DFT results

## SiC in P63mc, recoiling Si atom, 4H polytype, on one of the polytype's inequivalent sites, bonded to 4 C, 192-atom cell at 0 K, kicked about 3° off the line of one of its bonds, towards that neighbour, 3° from pointing at a bonded neighbour, 109° from the c axis, on a line that passes 0.1 Å from the C atom 1.9 Å ahead, one trajectory after a recoil of 22.6 eV
r2SCAN molecular dynamics results
potential energy over the perfect crystal's (at 3.61 fs): 3.83 eV
potential energy over the perfect crystal's (at 5.44 fs): 8.35 eV
potential energy over the perfect crystal's (at 7.38 fs): 9.83 eV
potential energy over the perfect crystal's (at 11 fs): 8.29 eV
potential energy over the perfect crystal's (at 16.68 fs): 12.95 eV
potential energy over the perfect crystal's (at 24.84 fs): 17.07 eV

## cubic magnesia in Fm-3m, lattice Mg atom given an initial recoil energy, struck atom bonded to 6 O, 35.7 eV transferred, single event, 184 atoms per cell, 0 K, initial momentum ~3° off [110] and 43° off the direction to a bonded atom, Mg lying 3.0 Å downrange at a lateral offset of 0.1 Å
RPBE on r2SCAN geometries results
remark: not checked against measurements
potential energy over the perfect crystal's (at the trajectory's highest frame): 22.99 eV